hafnium oxide (space group #29), vacancy–C defect pair (Va_O–C_O), charge -4, at a 3-fold site of O, C1 symmetry, local vibrational mode: the only one, mainly a stretch of Hf-C
functional: r2SCAN
share of the mode's kinetic energy (on the defect's C): 0.85

zinc-blende indium phosphide, H–Sn defect pair (H_i–Sn_In), charge 0, C3v symmetry, local vibrational mode: the 3rd highest of 4, mostly of atoms other than the defect's H, 2-fold degenerate
functional: r2SCAN
remark: may lie within the host's longitudinal optical band
share of the mode's kinetic energy (on a P 1.44 Å from the defect's H): 0.53
share of the mode's kinetic energy (on a nearby P, the higher in share of 2 such): 0.07
share of the mode's kinetic energy (on a nearby P, the lower in share of 2 such): 0.07

wurtzite GaN (space group P63mc), Mn on Ga's site next to interstitial Be, charge +2, Cs symmetry, local vibrational mode: the 5th highest of 7, in a phonon gap
functional: r2SCAN
share of the mode's kinetic energy (on a Ga 2.27 Å from the defect's Be, the lower in share of 2 such): 0.03
angle of the motion from the c axis (for the defect's Be): 4 degrees

wurtzite aluminum nitride (space group #186), Ca–B defect pair (Ca_Al–B_Al), charge +1, C1 symmetry, local vibrational mode: the 2nd highest of 2
functional: r2SCAN
remark: may lie within the host's longitudinal optical band
share of the mode's kinetic energy (on the defect's B): 0.54
share of the mode's kinetic energy (on an N 1.54 Å from the defect's B, the higher in share of 2 such): 0.10
share of the mode's kinetic energy (on an N 1.54 Å from the defect's B, the lower in share of 2 such): 0.10
share of the mode's kinetic energy (on an N 1.45 Å from the defect's B): 0.05
angle of the motion from the c axis (for the defect's B): 90 degrees

hexagonal germanium dioxide, H–vacancy defect pair (H_i–Va_Ge), charge 0, C1 symmetry, local vibrational mode: the 3rd highest of 4, in a phonon gap
functional: r2SCAN
remark: may lie within the host's longitudinal optical band
share of the mode's kinetic energy (on the defect's O): 0.59
share of the mode's kinetic energy (on an O 1.47 Å from the defect's O): 0.16
share of the mode's kinetic energy (on a Ge 1.83 Å from the defect's O): 0.11
angle of the motion from the c axis (for the defect's O): 62 degrees

bixbyite In2O3 (space group Ia-3), Be on In's site, charge -1, C1 symmetry, local vibrational mode: the highest of 3 found about its light atoms, mainly a stretch of O-Be
functional: r2SCAN
share of the mode's kinetic energy (on the defect's Be): 0.68
share of the mode's kinetic energy (on an O 1.60 Å from the defect's Be): 0.20
share of the mode's kinetic energy (on an O 1.62 Å from the defect's Be): 0.04
angle of the motion from a ⟨110⟩ direction (for the defect's Be): 16 degrees

wurtzite zinc oxide (space group #186), Na–N defect pair (Na_Zn–N_O), charge +2, C1 symmetry, local vibrational mode: the 2nd highest of 2, mostly of atoms other than the defect's N, in a phonon gap
functional: r2SCAN
share of the mode's kinetic energy (on an O 1.26 Å from the defect's N): 0.26
share of the mode's kinetic energy (on a nearby O, the higher in share of 2 such): 0.20
share of the mode's kinetic energy (on a nearby O, the lower in share of 2 such): 0.15
share of the mode's kinetic energy (on a Na 2.82 Å from the defect's N): 0.13
share of the mode's kinetic energy (on the defect's N): 0.04

germanium-I, F–B defect pair (F_i–B_Ge), at the measured lattice, charge 0, Cs symmetry, local vibrational mode: the 2nd highest of 4, an asymmetric Ge-B-Ge stretch
functional: r2SCAN
share of the mode's kinetic energy (on the defect's B): 0.93
share of the mode's kinetic energy (on a Ge 2.13 Å from the defect's B, the higher in share of 2 such): 0.03
share of the mode's kinetic energy (on a Ge 2.13 Å from the defect's B, the lower in share of 2 such): 0.03
angle of the motion from a ⟨110⟩ direction (for the defect's B): 3 degrees

cubic yttrium oxide, O–Hf defect pair (O_i–Hf_Y), charge +1, C1 symmetry, local vibrational mode: the only one, mainly a stretch of O-O
functional: r2SCAN
share of the mode's kinetic energy (on an O 1.48 Å from the defect's O): 0.52
share of the mode's kinetic energy (on the defect's O): 0.47
angle of the motion from a ⟨110⟩ direction (for the defect's O): 5 degrees

zinc-blende gallium arsenide (space group #216), Si–S defect pair (Si_Ga–S_As), charge 0, C3v symmetry, local vibrational mode: the highest of 3, shared by the defect's S and Si, 2-fold degenerate
functional: r2SCAN
share of the mode's kinetic energy (on an As 2.44 Å from the defect's Si, the lower in share of 2 such): 0.02

zinc-blende GaP (space group F-43m), Mg on Ga's site next to N on P's site, charge -1, C3v symmetry, local vibrational mode: the 3rd highest of 3, in a phonon gap
functional: r2SCAN
share of the mode's kinetic energy (on a P 2.53 Å from the defect's Mg, the 3rd highest in share of 3 such): 0.05
angle of the motion from a ⟨111⟩ direction (for the defect's Mg): 1 degrees

HfSiO4 (space group I41/amd), Al on Si's site next to Ti on Hf's site, charge -1, Cs symmetry, local vibrational mode: the 2nd highest of 2, in a phonon gap
functional: r2SCAN
share of the mode's kinetic energy (on an O 1.75 Å from the defect's Al): 0.46
share of the mode's kinetic energy (on an O 1.73 Å from the defect's Al): 0.20
share of the mode's kinetic energy (on the defect's Al): 0.19

monoclinic ZrO2 (space group P21/c), C on O's site next to Ga on Zr's site, charge +3, at a 3-fold site of O, C1 symmetry, local vibrational mode: the 2nd highest of 3
functional: r2SCAN
share of the mode's kinetic energy (on the defect's C): 0.57
share of the mode's kinetic energy (on an O 1.27 Å from the defect's C, the higher in share of 2 such): 0.25
share of the mode's kinetic energy (on an O 1.27 Å from the defect's C, the lower in share of 2 such): 0.17

rhombohedral lanthanum aluminate (space group #167), interstitial H atom (H_i), charge -1, Ci symmetry, local vibrational mode: the 3rd highest of 3
functional: r2SCAN
share of the mode's kinetic energy (on the defect's H): 0.92
share of the mode's kinetic energy (on an O 2.10 Å from the defect's H, the higher in share of 2 such): 0.03
share of the mode's kinetic energy (on an O 2.10 Å from the defect's H, the lower in share of 2 such): 0.03
angle of the motion from the c axis (for the defect's H): 72 degrees

4H-silicon carbide, Ga–C defect pair (Ga_Si–C_Si), 4H polytype, charge -1, Cs symmetry, local vibrational mode: the 4th highest of 4, mainly a stretch of C-C, in a phonon gap
functional: r2SCAN
share of the mode's kinetic energy (on a C 1.69 Å from the defect's C, the higher in share of 2 such): 0.42
share of the mode's kinetic energy (on a C 1.69 Å from the defect's C, the lower in share of 2 such): 0.18
share of the mode's kinetic energy (on the defect's C): 0.12

wurtzite BeO (space group P63mc), vacancy of O next to interstitial H, charge -3, C1 symmetry, local vibrational mode: the 3rd highest of 3, a bend or wag of H across its bonds to Be and Be
functional: r2SCAN
share of the mode's kinetic energy (on the defect's H): 0.93
angle of the motion from the c axis (for the defect's H): 28 degrees